Simulation summary

crystal  space group  case  functional  remark  result
VFe3  Fmmm  -  PBEsol  doubtful  volume 11.3 Å³ per atom
monoclinic Al1 Ga1 In2 S6  C2/c  (010) surface plane, 7.8 Å thick  HSE03  doubtful: it includes the strain energy of another functional's geometry  surface energy 0.25 J/m²
triclinic Al1 N5 P1 Sc2 Y3  P1  two solute atoms far from each other  HSE06  -  computed widest gap near the Fermi level 1.410 eV; computed gap between filled and empty levels 1.410 eV
monoclinic Cr1 Fe1 Sb4  P2/m  -  r2SCAN+rVV10  -  net moment 0.67 μB per atom